Computed values

compound & symmetry & functional & result \\
\hline
Ti$_2$Pd$_9$Pt & No. 123 & r²SCAN & states at Fermi level with spin-orbit coupling 0.68 per eV per atom \\
TaWO$_5$ & No. 15 & r²SCAN+U & calculated band gap 1.71 eV \\